| Crystal | Symmetry | Case | Functional | Remark | Isotropic hyperfine parameter a for ²⁷Al [MHz] | b(²⁷Al) = (A∥ − A_iso)/2 [MHz] |
|---|---|---|---|---|---|---|
| w-aluminum nitride | - | Be-C pair (BeAl–CN), charge +1, spin 1/2, about Cs symmetry, nucleus: Al with 4 N at 1.88 to 1.90 Å, 4.93 Å from the atom with the most spin, mean of 2 alike | PBEsol on HSE06 geometries | this charge is never the stable one; the isotropic part lacks core polarization | 8.06 | 1.25 |
| alpha-Al2O3 | R-3c | Ga on Al's site next to a vacancy of Al, charge -1, spin 1, about C1 symmetry, nucleus: Al with 6 O at 1.83 to 1.96 Å, 8.25 Å from the atom with the most spin | DFT-HSE06 | the isotropic part lacks core polarization | -12.4 | 0.64 |